First-principles data

With r²SCAN, we obtain for orthorhombic SnIrO4 [#65] a color coordinate L* of 49, an a* value of -5, a CIELAB b* of -8 and a C*ab of 9.
With r²SCAN, we obtain for CaZnPF [P4/nmm] a valence-band separation Ev1 − Ev2 of 0.00 eV.